Calculated properties

rutile MgF$_{2}$ [P4$_{2}$/mnm], Rh-on-Mg substitution / r²SCAN (remark: the spin is unsure) / on-site magnetic moment of Rh in the -1 charge state, integrated over the PAW sphere: 1.83 μ_B